{"formula": "nickel manganese oxide (Ni3MnO4)", "sg": "R-3m, #166", "xc": "derived from our DFT code (r²SCAN+U) and from harmonic phonons (PBEsol)", "harmonic heat capacity per volume at 298 K by PBEsol [MJ/(m³·K)]": 3.73}
{"formula": "calcium cobalt manganese oxide (Ca2CoMnO6)", "sg": "R-3, #148", "xc": "derived from our DFT code (r²SCAN+U) and from harmonic phonons (PBEsol)", "harmonic heat capacity per volume at 298 K by PBEsol [MJ/(m³·K)]": 3.20}
{"formula": "rhombohedral NiPrO3", "xc": "derived from VASP (r²SCAN) and from harmonic phonons (PBEsol)", "harmonic heat capacity per volume at 298 K by PBEsol [MJ/(m³·K)]": 3.05}
{"formula": "molybdenum copper beryllium boride (MoCuBeB2)", "sg": "I-4m2, #119", "xc": "derived from VASP (r²SCAN) and from harmonic phonons (PBEsol)", "harmonic heat capacity per volume at 298 K by PBEsol [MJ/(m³·K)]": 3.34}
{"formula": "NiO", "sg": "Fm-3m", "xc": "derived from our DFT code (r²SCAN+U) and from harmonic phonons (PBEsol)", "harmonic heat capacity per volume at 298 K by PBEsol [MJ/(m³·K)]": 3.85}
{"formula": "copper nickel oxide (CuNi3O4)", "sg": "Cmmm, #65", "xc": "derived from our DFT code (r²SCAN) and from harmonic phonons (PBEsol)", "harmonic heat capacity per volume at 298 K by PBEsol [MJ/(m³·K)]": 3.88}
{"formula": "ScNi2P2", "sg": "I4/mmm", "xc": "derived from our DFT code (r²SCAN) and from harmonic phonons (PBEsol)", "harmonic heat capacity per volume at 298 K by PBEsol [MJ/(m³·K)]": 2.81}
{"formula": "T′-CuSm2O4", "xc": "derived from VASP (r²SCAN) and from harmonic phonons (PBEsol)", "harmonic heat capacity per volume at 298 K by PBEsol [MJ/(m³·K)]": 2.63}
{"formula": "samarium cobalt boride (SmCo2B2)", "sg": "I4/mmm, #139", "xc": "derived from VASP (r²SCAN) and from harmonic phonons (PBEsol)", "harmonic heat capacity per volume at 298 K by PBEsol [MJ/(m³·K)]": 2.62}
{"formula": "TiTaB4", "sg": "Immm", "xc": "derived from VASP (r²SCAN) and from harmonic phonons (PBEsol)", "harmonic heat capacity per volume at 298 K by PBEsol [MJ/(m³·K)]": 2.87}
{"formula": "Sm2CuCoO6", "sg": "R-3", "xc": "derived from VASP (r²SCAN) and from harmonic phonons (PBEsol)", "harmonic heat capacity per volume at 298 K by PBEsol [MJ/(m³·K)]": 3.10}
{"formula": "terbium cobalt silicide (TbCo2Si2)", "sg": "I4/mmm, #139", "xc": "derived from VASP (r²SCAN) and from harmonic phonons (PBEsol)", "harmonic heat capacity per volume at 298 K by PBEsol [MJ/(m³·K)]": 2.48}
{"formula": "NbBe2B2", "sg": "I4/mmm", "xc": "derived from VASP (r²SCAN) and from harmonic phonons (PBEsol)", "harmonic heat capacity per volume at 298 K by PBEsol [MJ/(m³·K)]": 3.05}
{"formula": "terbium iron carbide (TbFe2C2)", "sg": "I4/mmm, #139", "xc": "derived from VASP (r²SCAN) and from harmonic phonons (PBEsol)", "harmonic heat capacity per volume at 298 K by PBEsol [MJ/(m³·K)]": 2.83}